We ran HISS+SOC on HgAl2PbBr4 (C2/m) and found that its average DOS within approximately ±0.2 eV of the Fermi level is 0.159 states/eV per atom.

When Cu3PS4 (P-43m, cubic) is calculated with vdW-DF3-opt1, the average DOS within approximately ±0.2 eV of the Fermi level is 0.191 states/eV per atom.

When Sc4SnC2Se (P-6m2, hexagonal) is calculated with HSE06, the average DOS within approximately ±0.2 eV of the Fermi level is 0.172 states/eV per atom.

We ran rSCAN on scandium titanium tin nitride (ScTiSnN) (P-6m2, hexagonal) and found that its average DOS within approximately ±0.2 eV of the Fermi level is 0.480 states/eV per atom.

When intermetallic TaW3Mo4 (Pmmm, orthorhombic) is calculated with HSE06, the average DOS within approximately ±0.2 eV of the Fermi level is 0.422 states/eV per atom, the Voigt–Reuss–Hill shear modulus is 149.5 GPa, the isotropic Young's modulus in the Voigt–Reuss–Hill (VRH) scheme is 383.7 GPa, the polycrystalline Poisson's ratio ν (Hill average) is 0.283, the polycrystalline P-wave velocity is 5.812 km s⁻¹ and the polycrystalline transverse sound velocity is 3.196 km s⁻¹.

We ran rMS-RPBEl on intermetallic Pd3Zn (P-6m2, hexagonal) and found that its average DOS within approximately ±0.2 eV of the Fermi level is 0.956 states/eV per atom and its Fermi-surface average of vF is 3.636 10⁵ m/s.

We ran r²SCAN-L on Ge2S3Te (P3m1, trigonal) (lattice fixed to that of Hf2S3Te) and found that its average DOS within approximately ±0.2 eV of the Fermi level is 0.333 states/eV per atom.

When titanium nickel silicide (TiNiSi4) (R-3m, rhombohedral) is calculated with MS0, the average DOS within approximately ±0.2 eV of the Fermi level is 0.324 states/eV per atom.

When IrRhZnGa (F-43m) (-1.5% biaxial strain in the (110) plane) is calculated with r²SCAN+SOC, the average DOS within approximately ±0.2 eV of the Fermi level is 0.238 states/eV per atom, the Fermi-surface average of vF is 9.040 10⁵ m/s, the elastic strain energy is 7.951 meV/atom and the average in-plane stress (tensile positive) is -6.540 GPa.

When intermetallic MoCo (Pmma, orthorhombic) is calculated with r²SCAN+rVV10, the average DOS within approximately ±0.2 eV of the Fermi level is 0.862 states/eV per atom and the Fermi-surface average of vF is 4.049 10⁵ m/s.

We ran BLYP on LaRu2RhB2 (Cmmm) and found that its average DOS within approximately ±0.2 eV of the Fermi level is 0.532 states/eV per atom.

When Ti2VCN2 (Imm2, orthorhombic) is calculated with AM05, the average DOS within approximately ±0.2 eV of the Fermi level is 0.467 states/eV per atom.